DFT results

* monoclinic Li₃MgPd₄Zn₄ (Cm, #8): r2SCAN+D3(BJ)-ATM+SOC N(E) within ~0.4 eV of EF 0.247 states/eV per atom
* monoclinic HfZr₂Pd₄As₄ (Pm, #6), +1.5% uniaxial deformation along [001]: r2SCAN (remark: doubtful: the average over energy may be far from the value at the Fermi level itself, and can even change the other way) N(E) within ~0.4 eV of EF 0.206 states/eV per atom
* Sr2Ni2SnSi3 (Cm): SG4 N(E) within ~0.4 eV of EF 0.458 states/eV per atom
* rhombohedral ordered Ga₁.₂₅Al₀.₇₅NAs (R3m, #160), at the lattice parameters of Ga₅Al₃N₄P₄: r2SCAN N(E) within ~0.4 eV of EF 0.060 states/eV per atom
* orthorhombic CaPd₆Bi (Cmmm, #65), ordered Cmmm structure: r2SCAN N(E) within ~0.4 eV of EF 0.441 states/eV per atom, E − E(P4/mmm ordering) -12.53 meV per atom
* triclinic Y₂Ag₂MgGa₂ (P-1, #2), ordered P-1 structure: PBEsol N(E) within ~0.4 eV of EF 0.549 states/eV per atom, E − E(C2/m ordering) 33.66 meV per atom
* orthorhombic Mn₃FeCo₂Ni₆ (Pmm2, #25), (001)-plane biaxial strain: +2%, cell clamped out of plane: HSE06 N(E) within ~0.4 eV of EF 0.378 states/eV per atom, degree of spin polarisation around EF -51.08 %, largest local spin magnetic moment μ_spin 3.798 μB
* hexagonal AgCuIn (P-6m2, #187), under 3 GPa: r2SCAN N(E) within ~0.4 eV of EF 0.215 states/eV per atom
* monoclinic MnIrZn₄ (C2/m, #12): r2SCAN N(E) within ~0.4 eV of EF 0.225 states/eV per atom, isotropic shear modulus μ (Hill approximation) 79.16 GPa, Young's modulus E in the Hill approximation 201.0 GPa, largest local spin magnetic moment μ_spin 3.996 μB, ν (Hill average) 0.270, polycrystalline longitudinal sound velocity 4.947 km s⁻¹
* Y3Co7Pt2 (R-3m): rev-vdW-DF2 N(E) within ~0.4 eV of EF 1.254 states/eV per atom, degree of spin polarisation around EF -50.08 %, largest local spin magnetic moment μ_spin 1.228 μB
* tetragonal NbMo₂O₆ (P4₂/mnm, #136), +3% isotropic strain within the (100) plane: LDA N(E) within ~0.4 eV of EF 0.384 states/eV per atom
* monoclinic NbCo₃NiAg (Cm, #8), Cm-type order, 33% pairs of dissimilar atoms: PBEsol N(E) within ~0.4 eV of EF 1.176 states/eV per atom, degree of spin polarisation around EF -37.73 %, largest local spin magnetic moment μ_spin 0.825 μB, E − E(R3m ordering) 0.831 meV per atom